Calculations on YPu₃O₈ (R3̄m, #166) with r2SCAN+U yield a product of resistivity and electron mean free path along the least favourable axis of 86.9 ×10⁻¹⁶ Ω m² and a degree of transport spin polarisation of 100 %.
With r2SCAN shifted to the HSE06 gap, we obtain for Na₄Ag₂AsP (Amm2, #38) a refractive index in the long-wavelength limit of 3.03, a clamped-ion dielectric permittivity ε(∞) of 9.21, a n(589 nm) of 3.25, a long-wavelength refractive-index anisotropy of 0.766, a birefringence value (Δn) at λ = 589 nm of 1.099 and a direct absorption edge (α = 1 μm⁻¹) of 1.59 eV.
Calculations on Sr3WO6 (C2/m) with r2SCAN shifted to the HSE06 gap yield a direct absorption edge (α = 1 μm⁻¹) of 4.86 eV, a calculated E_onset − E_g of 0.43 eV, a direct absorption edge (α = 10 μm⁻¹) of 5.06 eV, an optical absorption coefficient for vertical transitions at a wavelength of 589 nm of 0.00 per μm and an ideal PCE at 0.5 μm absorber thickness (direct transitions only) of 0.0 %.
With r²SCAN, we obtain for ZrPd3Al2 (P4/mmm) a closest Pd–Al contact distance of 2.58 angstrom and a closest Zr–Pd contact distance of 2.97 angstrom.
Calculations on FeCoIr₃ (R3m, #160) with r²SCAN yield a net magnetization of 0.18 μ_B/atom.
With r2SCAN+U, we obtain for ferric borate (P2₁/c, #14) a closest B–O contact distance of 1.44 angstrom and a closest Fe–O contact distance of 1.89 angstrom.
Calculations on Gd6AmO12 (R-3) with r²SCAN yield a magnitude of the Gd spin magnetic moment with spin-orbit coupling of 6.80 μ_B and a magnitude of the Am spin magnetic moment with spin-orbit coupling of 3.08 μ_B.
Calculations on BaSrSnSe₄ (Ama2, #40) with r2SCAN+rVV10 yield a V/N of 32.2 Å³/atom.
With r2SCAN+rVV10, we obtain for C2H7N (P21/c) a m_e* of 2.30 m_0.
With r²SCAN, we obtain for WNi₃Pt₁₂ (P4/mmm, #123) a total DOS at the Fermi energy calculated with SOC of 1.07 per eV per atom and a cohesive energy E_c including the spin-orbit interaction of 5.31 eV/atom.
With r2SCAN+rVV10, we obtain for La5ZnTe4 (I4/m) a PDOS(E_F) of lanthanum 5d orbitals per eV per atom of La of 0.66, a PDOS(E_F) of lanthanum 4f orbitals per eV per atom of La of 0.11, a PDOS(E_F) of zinc 3d orbitals per eV per atom of Zn of 0.008, a PDOS(E_F) of tellurium 5s orbitals per eV per atom of Te of 0.006 and a PDOS(E_F) of tellurium 5p orbitals per eV per atom of Te of 0.071.
With r²SCAN, we obtain for VMnP2 (Pmc21) a heat of formation of -0.72 eV/atom.
Calculations on CaRh₁₂B₆ (R3̄m, #166) with r²SCAN yield a B quadrupolar coupling constant C_Q (absolute value) of 0.601 MHz and a highest B NQR frequency of 0.328 MHz.
Calculations on RhIr₂Si₂ (P3̄m1, #164) with r²SCAN (remark: metallic, and in good metals electrons carry most of the heat) yield a B/G of 2.26, a longitudinal wave speed c_L of 5.55 km s⁻¹, a transverse acoustic velocity of 2.93 km s⁻¹, an average speed of sound of 3.28 km s⁻¹, a Debye temperature of 405 K and a κ_L,min of 1.1 W/(m K).
Calculations on La₂SI₂ (R3̄m, #166) with r2SCAN+rVV10 yield an interband imaginary permittivity ε″ at 0.5 eV of 54, an interband imaginary permittivity ε″ at 0.75 eV of 23, an interband imaginary permittivity ε″ at 1 eV of 6.1, an interband imaginary permittivity ε″ at 1.25 eV of 3.1, an interband imaginary permittivity ε″ at 1.5 eV of 2.4 and an interband imaginary permittivity ε″ at 2 eV of 6.2.
With r²SCAN, we obtain for MgSc₃Hf₂N₆ (C2/m, #12) (remark: metallic, and in good metals electrons carry most of the heat) a B/G of 1.29, a longitudinal wave speed c_L of 7.87 km s⁻¹, a transverse acoustic velocity of 4.85 km s⁻¹, an average speed of sound of 5.35 km s⁻¹, a Debye temperature of 710 K and a κ_L,min of 1.9 W/(m K).
With r²SCAN, we obtain for SrCa₂In₂Ge (Cmcm, #63) a mean atoms-in-molecules (AIM) charge on Sr of 1.31 e, a mean atoms-in-molecules (AIM) charge on Ca of 1.37 e, a mean atoms-in-molecules (AIM) charge on In of -1.17 e and a mean atoms-in-molecules (AIM) charge on Ge of -1.70 e.
With r2SCAN+rVV10, we obtain for SbAsS₃ (Pnma, #62) an electron mass parallel to the b-axis of 0.23 m_0, a m_e* along c of 0.62 m_0 and an electron effective mass along the a axis of 0.65 m_0.
Calculations on AgAu₄Zn₃ (P4/mmm, #123) with r²SCAN yield a V/N of 16.1 Å³/atom.
Calculations on Na₃Fe₃(PO₄)₄ (C2/c, #15) with r2SCAN+U yield a hole mass 10° off the bc-plane normal of 30 m_0 and a hole effective mass m_h* at 10° from [001] of 50 m_0.
Calculations on Y6NS5 (C2/m) with r²SCAN yield a calculated energy band gap of 0.00 eV.
With r²SCAN, we obtain for CeRh₂B₂C (I4/mmm, #139) an electron occupation of the 2p subshell per boron atom of 2.4, an occupied B 2p band center relative to the Fermi level of -4.47 eV, an electron occupation of the 2p subshell per carbon atom of 3.3 and an occupied C 2p band center relative to the Fermi level of -4.19 eV.
With r²SCAN, we obtain for V₄W₅ (C2/m, #12) an interband imaginary permittivity ε″ at 0.5 eV of 92, an interband imaginary permittivity ε″ at 0.75 eV of 48, an interband imaginary permittivity ε″ at 1 eV of 35, an interband imaginary permittivity ε″ at 1.25 eV of 30, an interband imaginary permittivity ε″ at 1.5 eV of 29 and an interband imaginary permittivity ε″ at 2 eV of 25.
Calculations on Sr₆CaSn₃N₂ (Cmmm, #65) with r²SCAN (remark: metallic, and in good metals electrons carry most of the heat) yield a B/G of 1.33, a longitudinal wave speed c_L of 4.25 km s⁻¹, a transverse acoustic velocity of 2.60 km s⁻¹, an average speed of sound of 2.87 km s⁻¹, a Debye temperature of 280 K and a κ_L,min of 0.56 W/(m K).